First-principles data

formula; system; functional; remark; E_f(Sn_Si) with μ_Sn from solid α-Sn and μ_Si from solid Si [eV]; ΔE_seg (this site minus the equivalent site at 4.5 Å depth) [eV]
Sn substituting for one Si atom in the outermost layer of the Mo/Si-terminated tetragonal MoSi2(110) surface; Sn moves off-site on relaxation; r2SCAN+rVV10 on rescaled rev-vdW-DF2 geometries; the same calculation in rev-vdW-DF2 missed its lab check on pure metals; 0.25; -1.84